Crystal, Symmetry, System, Functional, Calculated Eg [eV]
MnLaSiN, P4/nmm, -3.6% strain applied along the [001] axis, DFT (PBEsol), 0.00
PbInSb, P6_3mc, -3% isotropic strain within the (0001) plane, TM, 0.00
In5Ga3P4As4, R3m, -, TASK, 0.87
ordered Cs0.5K0.5TlSe2, I422, "I422 configuration, 33% heteroatomic pairs", r2SCANh, 1.96